Simulation summary

| formula | symmetry | system | theory | mean density of states in a window of roughly ±0.2 eV centred on E<sub>F</sub> [states/eV per atom] |
|---|---|---|---|---|
| Bi2 Ga1 In6 (110) | C2/m | 9.3 Å slab | DFT-LDA | 0.446 |